{"compound": "ordered In₀.₂₅Ga₀.₇₅As(0 1 0)", "space_group": "Cm, no. 8", "system": "10.4 Å film", "method": "DFT (PBEsol)", "CBM depth below vacuum [eV]": 3.99}
{"compound": "ordered In₀.₅Ga₀.₅N(112̄0)", "space_group": "P3m1, no. 156", "system": "10.2 Å film", "method": "DFT (PBE)", "CBM depth below vacuum [eV]": 4.71}
{"compound": "zinc-blende CuCl", "space_group": "F-43m", "system": "(110) surface, 3.8 Å film", "method": "HSE06 hybrid DFT", "CBM depth below vacuum [eV]": 2.73}
{"compound": "wurtzite CdS(112̄0)", "system": "12.4 Å film", "method": "DFT (PBEsol)", "CBM depth below vacuum [eV]": 4.44, "expt.": "CdS (P63mc): electron affinity = 4.5 eV"}